Computed values

m-HfO2, Y–S defect pair (YHf–SO), charge 0, spin 1/2, on the O site with 3 Hf at a mean 2.08 Å, about C1 symmetry, nucleus: S with 2 O at 2.35 to 2.56 Å, 3 Hf at 2.44 to 2.76 Å and 1 Y at 2.90 Å, part of the defect and with the most spin | PBEsol on HSE06 geometries (remark: this charge is never the stable one; the isotropic part lacks core polarization) | A_iso(³³S): 27.8 MHz | anisotropic ³³S hyperfine parameter b (A∥ = a + 2b): 53.6 MHz
4H-SiC, Ti–S defect pair (TiSi–SC), 4H polytype, charge +1, spin 1/2, on the quasi-cubic site of C and the quasi-cubic site of Si, about Cs symmetry, nucleus: S with 3 Si at 2.17 to 2.19 Å and 1 Ti at 2.39 Å, part of the defect, 2.39 Å from the atom with the most spin | DD-PBE0 on HSE06 geometries (remark: not fully relaxed; the isotropic part lacks core polarization) | A_iso(³³S): -9.62 MHz | anisotropic ³³S hyperfine parameter b (A∥ = a + 2b): 0.24 MHz
2H-AlN, S–Mg defect pair (SN–MgAl), charge +1, spin 1/2, about Cs symmetry, nucleus: S with 3 Al at 2.19 to 2.22 Å and 1 Mg at 2.35 Å, part of the defect, 3.16 Å from the atom with the most spin | r²SCAN on HSE06 geometries (remark: the isotropic part lacks core polarization) | A_iso(³³S): 9.10 MHz | anisotropic ³³S hyperfine parameter b (A∥ = a + 2b): 6.04 MHz
beta-Ga2O3 (space group C2/m), S–Mg defect pair (SO–MgGa), charge 0, spin 1/2, on the O site with 3 Ga at a mean 1.91 Å and the Ga site with 6 O at a mean 2.00 Å, about C1 symmetry, nucleus: S with 2 Ga at 2.21 to 2.33 Å, 1 O at 2.49 Å and 1 Mg at 2.55 Å, part of the defect and with the most spin | PBEsol on HSE06 geometries (remark: this charge is never the stable one; the isotropic part lacks core polarization) | A_iso(³³S): 53.6 MHz | anisotropic ³³S hyperfine parameter b (A∥ = a + 2b): 54.7 MHz
low quartz (SiO2), S–F defect pair (SO–FO), charge 0, spin 1/2, about C1 symmetry, nucleus: S with 2 Si at 2.07 to 2.11 Å, part of the defect, 2.11 Å from the atom with the most spin | r²SCAN on HSE06 geometries (remark: this charge is never the stable one; the isotropic part lacks core polarization) | A_iso(³³S): 15.7 MHz | anisotropic ³³S hyperfine parameter b (A∥ = a + 2b): 15.4 MHz
cubic GaP, S–N defect pair (SP–NP), charge 0, spin 1/2, about Cs symmetry, nucleus: S with 4 Ga at 2.40 to 2.59 Å, part of the defect, 2.59 Å from the atom with the most spin | r²SCAN on HSE06 geometries (remark: this charge is never the stable one; the isotropic part lacks core polarization) | A_iso(³³S): 79.5 MHz | anisotropic ³³S hyperfine parameter b (A∥ = a + 2b): 2.25 MHz